First-principles data

Formula & Symmetry & Functional & Result \\
\hline
orthorhombic Mg2CuLaSe4 & Cmcm, No. 63 & DFT (r2SCAN) & hole mass parallel to the c-axis 0.99 m_e; hole effective mass along the b axis 1.2 m_e; hole effective mass along a 1.4 m_e \\
monoclinic C8H14N2O9Sr & C2/c, No. 15 & r²SCAN+rVV10 & hole effective mass mh* at 31° to the [101] axis 2.5 m_e; hole effective mass along the b axis 3.5 m_e; hole effective mass mh* at 22° to the [10−1] axis 6.7 m_e \\
Na2Bi5AuO11 & P4/mbm & DFT (r2SCAN) & basal-plane hole effective mass 3.4 m_e; hole mass parallel to the c-axis 0.54 m_e \\
orthorhombic GeO2 & C2221, No. 20 & DFT (r2SCAN) & hole mass parallel to the c-axis 1.8 m_e; hole effective mass along a 14 m_e \\
monoclinic C10H10Br4Cl2CuN2 & C2/c, No. 15 & r²SCAN+rVV10 & hole effective mass along the b axis 7.4 m_e \\
orthorhombic Cr2Ni3O8 & C2221, No. 20 & r²SCAN+U & hole mass parallel to the c-axis 2.4 m_e; hole effective mass along a 5.1 m_e; hole effective mass along the b axis 6.4 m_e \\
monoclinic CuNBr & P21/c, No. 14 & r²SCAN+rVV10 & hole mass parallel to the c-axis 1.5 m_e; hole effective mass along the b axis 3.9 m_e \\
PbAs2O6 & P63/mcm & DFT (r2SCAN) & basal-plane hole effective mass 0.99 m_e; hole mass parallel to the c-axis 0.44 m_e \\